Simulation summary

crystal & system & theory & TS distance between the H and Ge atoms that become bonded [angstrom] & TS distance between the Si and Cl atoms that become bonded [angstrom] & d(H–Si) at the TS (bond cleaved) [angstrom] & d(Ge–Cl) at the TS (bond cleaved) [angstrom] & lower bound on the TS imaginary frequency [cm^-1] \\
\hline
Cl-covered Ge(001)-2×1 & reaction SiH4(g) + Cl* → H* + SiH3Cl(g) (exchange with a surface group; the two bonds swap partners) at a surface Ge atom, slab model with a 2.56 nm² lateral cell & r2SCAN+rVV10 & 1.68 & 2.59 & 1.68 & 2.77 & 189 \\